Computed values

GeSi3O8 in P3221, self-trapped electron | r²SCAN | stabilisation energy of the self-trapped state: 0.86 eV | level position below the CBM: 3.25 eV | structural distortion energy ΔE$_{dist}$: 2.39 eV | hopping energy barrier E$_{hop}$: 0.84 eV
Li2Ba2SbAs in P-6m2, self-trapped hole | r2SCAN+rVV10 (remark: no self-trapped carrier was found) | stabilisation energy of the self-trapped state: 0.00 eV
orthorhombic C$_{14}$H$_{10}$N$_{6}$S$_{4}$Zn in P2$_{1}$2$_{1}$2, hole self-trapping | r2SCAN+rVV10 | stabilisation energy of the self-trapped state: 0.24 eV | level position above the VBM: 1.04 eV | structural distortion energy ΔE$_{dist}$: 0.80 eV
triclinic TiCa$_{4}$N$_{4}$ in P$\bar{1}$, small electron polaron | r²SCAN (remark: no self-trapped carrier was found) | stabilisation energy of the self-trapped state: 0.00 eV
orthorhombic thallium formate in Pnna, small electron polaron | r²SCAN | stabilisation energy of the self-trapped state: 0.49 eV | level position below the CBM: 1.52 eV | structural distortion energy ΔE$_{dist}$: 1.03 eV | hopping energy barrier E$_{hop}$: 0.04 eV
orthorhombic Y$_{2}$CaS$_{4}$ in Pnma, hole self-trapping | r²SCAN (remark: no self-trapped carrier was found) | stabilisation energy of the self-trapped state: 0.00 eV
Ag3AuSeS in I213, self-trapped electron | r²SCAN (remark: no self-trapped carrier was found) | stabilisation energy of the self-trapped state: 0.00 eV
hexagonal Bi$_{2}$Si$_{3}$O$_{9}$ in P6$_{3}$/m, hole self-trapping | r²SCAN | stabilisation energy of the self-trapped state: 0.31 eV | level position above the VBM: 1.60 eV | structural distortion energy ΔE$_{dist}$: 1.29 eV | hopping energy barrier E$_{hop}$: 0.30 eV
rhombohedral DyRbS$_{2}$ in R$\bar{3}$m, hole self-trapping | r2SCAN+rVV10 (remark: no self-trapped carrier was found) | stabilisation energy of the self-trapped state: 0.00 eV
Cu2CdSnSe2S2 in C2, self-trapped electron | r²SCAN (remark: no self-trapped carrier was found) | stabilisation energy of the self-trapped state: 0.00 eV
anti-CdCl2-type Cs2O in R-3m, self-trapped hole | r2SCAN+rVV10 | stabilisation energy of the self-trapped state: 0.23 eV | level position above the VBM: 0.63 eV | structural distortion energy ΔE$_{dist}$: 0.40 eV | hopping energy barrier E$_{hop}$: 0.04 eV
orthorhombic TaI$_{2}$Cl$_{2}$ in Immm, small electron polaron | r2SCAN+rVV10 | stabilisation energy of the self-trapped state: 0.07 eV | level position below the CBM: 0.33 eV | structural distortion energy ΔE$_{dist}$: 0.26 eV
RbLiMoO4 in Cc, self-trapped electron | r²SCAN | stabilisation energy of the self-trapped state: 1.07 eV | level position below the CBM: 2.31 eV | structural distortion energy ΔE$_{dist}$: 1.24 eV | hopping energy barrier E$_{hop}$: 0.42 eV
Ca3Ge4 in P63/m, self-trapped electron | r²SCAN (remark: no self-trapped carrier was found) | stabilisation energy of the self-trapped state: 0.00 eV
ZnC6H2O4N2·2H2O in P-1, self-trapped hole | r2SCAN+rVV10 | stabilisation energy of the self-trapped state: 0.34 eV | level position above the VBM: 1.14 eV | structural distortion energy ΔE$_{dist}$: 0.80 eV | hopping energy barrier E$_{hop}$: 0.08 eV
BaPd2S4 in P21/m, self-trapped electron | r²SCAN (remark: no self-trapped carrier was found) | stabilisation energy of the self-trapped state: 0.00 eV